Simulation summary

With r²SCAN, we obtain for Au7Ag2In2 in C2/m a cell parameter a of 9.188 Å, a lattice constant b of 9.813 Å, a cell length c of 5.344 Å, a mass per unit volume of 14.29 g/cm3, a mean NN distance of 2.771 Å and a lattice angle β of the conventional cell of 118.4 deg.
Calculations on Pt_Ag in tetragonal Ba₄Rh₂Ag in I4̄2d (substitution level 1/4) with r²SCAN yield a cell parameter a of 9.792 Å, a cell length c of 9.448 Å, a mean dopant–neighbour distance over the 8 closest atoms of 3.341 Å and an atomic volume change ΔΩ/Ω_0 of -1.597 %.
Calculations on monoclinic TiPtSe₃Te in Cm with r2SCAN+D3(BJ) yield a cell parameter a of 6.460 Å, a lattice constant b of 3.729 Å, a cell length c of 11.43 Å, a mass per unit volume of 7.328 g/cm3, a mean NN distance of 2.576 Å and an average distance between Ti and its 6 nearest neighbours of 2.593 Å.
Calculations on orthorhombic PdCuSn₄ in Fmmm with GGA-PBEsol yield a cell parameter a of 9.286 Å, a lattice constant b of 9.292 Å and a cell length c of 11.59 Å.